First-principles data

r2SCAN meta-GGA run on ordered Cd0.25Mg0.75O in Amm2, In_Cd defect, substitution level 1/4 (remark: doubtful: it includes the strain energy of another functional's geometry) finished: substitution energy = -0.02 eV
r2SCAN meta-GGA run on (11-20)-oriented CoAgCu2 surface in P-6m2, 6.5-Å-thick slab (remark: doubtful: it includes the strain energy of another functional's geometry) finished: γ_surf = 1.37 J/m2
SevenNet-l3i5 (machine-learned potential) run on ordered Sn0.25Ge0.25Si0.5O2 in P1 finished: compression modulus = 22 GPa
GGA-PBE run on theta-TaN, N_i^0 defect, supercell of 36 atoms, under nitrogen-rich conditions (remark: doubtful: it includes the strain energy of another functional's geometry) finished: defect formation energy = 5.02 eV
PBE+D3(BJ) run on HfZrTiSe6 in R3, two-dimensional structure, 1L nanosheet finished: electron affinity (EA) = 5.23 eV
GGA-PBE run on (010)-oriented Pd7Ga3 surface in C2/m, 8.2-Å-thick slab finished: calculated energy gap = 0.00 eV
SevenNet-l3i5 (machine-learned potential) run on ordered In0.2Ga0.4Al0.4Sb0.2As0.8 in Cm finished: VRH shear modulus G = 26.36 GPa, VRH-averaged elastic modulus E = 68.36 GPa, Γ-point frequency of the computational cell's topmost phonon branch = 327.7 cm^-1, ΔH_mix relative to InGa2Al2Sb5 (Cm) and InGa2Al2As5 (Cm) = 12.27 meV per atom
r2SCAN meta-GGA run on ordered In0.5Al0.5Sb in R3m, v_Al^0 defect, cell size N_atoms = 28 finished: average outward displacement of the defect's nearest neighbors = -0.210 Å, largest displacement of a host atom = 0.566 Å
GGA-PBE run on (0001)-oriented α-quartz GeO2 surface, 11.5-Å-thick slab finished: γ_surf = 0.42 J/m2
PET-OMat-S (machine-learned potential) run on (001)-oriented GeSi2 surface in C2/m, 19.2-Å-thick slab passivated with hydrogen finished: surface formation energy with respect to the bulk and H2 molecules = 0.128 J/m2
HSE06 hybrid DFT run on SiO2 in I4_1/amd, N_O defect, 25% N-doped finished: calculated maximum bandgap in the neighbourhood of the Fermi energy = 3.747 eV, calculated HOMO-LUMO energy gap ΔEHL = 2.483 eV, net spin magnetic moment per cell = 1 μB, maximum spin magnetic moment on a single atom = 0.619 μB; vs measured: undoped SiO2 (phase not stated): band gap = 9.0 eV (indirect)
GGA-PBE run on PbSbAsO6 in P312 finished: aggregate compressional wave velocity VP = 5.066 km/s, polycrystalline shear wave velocity = 2.707 km/s, θD from elastic constants = 371.4 K